adsorbate-free Cu(111), surface Cu atom (bonded to 9 Cu, and to Ge of the adsorbate; level with the adsorbate-free surface's top heavy atom; one of 3 alike) beside reacted GeH2 (split into Ge (on Cu) and 2 × H (on Cu)), adsorption density 1.14 nm⁻² | PBEsol ΔSCF on r²SCAN+rVV10 geometries (remark: its lab check passed, but had no case like this; other products may be lower) | core-level Cu 2p3/2 binding energy (from the Fermi level, calibrated to one measured line): 932.90 eV | core-level Cu 2p3/2 binding-energy shift (relative to the substrate's own line): 0.08 eV